Calculated properties

L10 PtNi, W_Pt defect, 1 in 16 by GGA-PBEsol → density of electronic states g(E) within roughly 0.4 eV on either side of the Fermi level 1.509 states/eV per atom, spin polarisation in the vicinity of the Fermi level -16.52 %, total spin moment ms of the cell 7.47 μB, maximum site-projected spin moment 0.402 μB